Calculated properties

formula  symmetry  case  functional  remark  result
gaseous SiOCl  -  name: chlorooxosilicon  ωB97M-V without VV10//ωB97X-D3(BJ)  not checked against measurements  static isotropic electronic polarizability α_iso 6.72 Å3
Si  Fd-3m, no. 227  stretched along [100] with all other stress components relaxed to a constant 2 GPa hydrostatic tension, stress and strain in excess of their hydrostatic values  r2SCAN meta-GGA  not checked against measurements  tensile σ_ideal (first true-stress peak) 28.8 GPa; engineering tensile strain at peak stress 27.5 %
the reaction SiHCl3* → SiCl3* + H* on Ni/Si-terminated NiSi(111) precovered with 2.6 Si per nm²  -  1.16 nm² cell  rev-vdW-DF2  -  TS Si···H distance (bond cleavage) 1.63 Å; magnitude of the imaginary vibrational wavenumber at the saddle point, slab kept rigid 111 1/cm; net Bader charge on the adsorbate in the activated complex -0.13 e; ZPE difference between transition state and initial state -0.05 eV
gaseous ZnCl2(NMe3)  -  name: dichloro(trimethylamine)zinc  binary-encounter-Bethe (BEB) theory on Hartree-Fock orbitals with an ωB97M-V threshold  not checked against measurements  total EI cross section (100 eV) 18.7 Å²; total EI cross section (200 eV) 15.1 Å²; total EI cross section (500 eV) 9.12 Å²; total EI cross section (1000 eV) 5.63 Å²
a-InGaZnO4 model prepared by cooling at 270 K/ps  -  O atom (neighbours Ga at 1.86 Å (which has 4 O), Zn at 1.95 Å (4 O), In at 2.09 Å (4 O)), quenched structure 2, no defects, broadening of 1 eV, energy axis shifted so the ZnO peak matches experiment  LAK with a full core hole on r2SCAN geometries  not checked against measurements; a learned potential made the glass  height of the only peak in the O K-edge absorption cross-section 1.33 Mb
bulk Cu2O crystal  Pn-3m  etch reaction 1/2 Cu2O(s) + Hacnac(g) → Cu(acnac)(g) + 0.5 H2O(g) (acnac = 4-iminopent-2-en-2-olate)  r2SCAN+rVV10  -  energy change of the overall reaction per etched atom 1.88 eV
SiH(a) → H(a) + Si(a) dissociation step on the Ru(10-11) facet  -  -  optB88-vdW//rev-vdW-DF2  not checked against measurements  reaction energy for separately adsorbed reactants and products -0.27 eV
bare (10-10) face of AlN  -  surface Al atom (bonded to 3 N, and to Cl of the adsorbate; level with the adsorbate-free surface's top heavy atom; Al-N 1.79 to 1.90 Å, Al-adsorbate Cl 2.32 Å; one of 2 alike) beside intact adsorbed TiCl4, adsorption density 1.08 nm⁻²  HSE06 ΔSCF on r2SCAN+rVV10 geometries  its lab check passed, but had no case like this; partly dissociated, with a bond stretched by over 18%; its calibration, in a metal, may not carry over  Al 2p3/2 binding energy (referenced to the vacuum level of the adsorbate-free surface, calibrated to one measured line) 77.91 eV